We ran MS2 on KZnSb (P6$_3$/mmc) and found that its computed smallest direct gap is 0.665 eV.